Calculated properties

compound	space group	case	theory	ΔE_sub [eV]
orthorhombic ordered Si0.5Ge0.5	Amm2	boron-for-silicon substitution (next to 4 Ge), -1.2% equibiaxial strain in (100) ∥ cubic {110}, replacing 1 in every 16	PET-OMat-S (machine-learned potential)	0.61